DFT results

Q: What does r2SCAN meta-GGA give for an In atom (neighbours O at 2.07, 2.07, 2.08 and 2.10 Å; nearest metal Zn at 3.09 Å; 2.3 Å from the defect) at an O vacancy with one H 3.2 Å away (charge 0; as H on metal; the missing O was bonded to 3 In and 1 Ga; the metals nearest to the vacant site are In at 1.9 Å, Zn at 2.1 Å, In at 2.3 Å, Ga at 3.0 Å and Ga at 3.5 Å) in low-density a-InGaZnO4 model with ρ = 5.53 g·cm⁻³ (remark: a learned potential made the glass; this form is never the stable one in HSE06)?
A: The l = 0 component of the spin population in the atom's PAW augmentation sphere is 0.016 electrons, the p-orbital spin population in the atom's PAW sphere is 0.004 electrons and the d component of the site-projected spin magnetisation (PAW sphere) is 0.002 electrons.